HSE06 ΔSCF on r2SCAN+rVV10 geometries predicts that a Si atom (bonded to 4 O) of intact adsorbed Si(OEt)4 on dried amorphous SiO$_{2}$ substrate with exposed, strained silicon sites and 1.4 × 10¹⁴ free OH groups per cm² (coverage 0.69 per nm²) (remark: not checked against measurements; one small patch, and a learned potential made the glass; the surface is metastable, as it has a lower form; at best metastable, as a reacted form is lower) has a core-level Si 2p3/2 binding-energy shift (relative to Si bonded to 4 O in gaseous Si(OEt)4) of 1.53 eV.

r2SCAN+rVV10 predicts that the band of the torsion of OH bonded to Hf (mixed with the motion of the slab's own bonds; one mode per cell) at the reacting site before the step O-H* + RuCp2 → O-Ru(C5H5)* + CpH on ($\bar{1}$11) facet of monoclinic HfO$_{2}$ hydroxylated to 2.3 terminal and 2.3 bridging OH sites per nm² (1.3 nm² cell) (remark: less sure, as it couples to atoms that were held) has a fraction of the band's vibrational character from the assigned motion of 47 %.

PBEsol on HSE06 geometries gives a C–Ga defect pair (CO–GaAl) in alpha-alumina (charge +3, spin 1/2, about C1 symmetry, nucleus: Ga with 5 O at 1.91 to 2.05 Å and 1 C at 2.12 Å, part of the defect, 2.12 Å from the atom with the most spin) a ⁶⁹Ga quadrupolar coupling constant C$_{Q}$ of 18.7 MHz and a spin-up minus spin-down electron count in the atom's Voronoi cell of 0.037 electrons.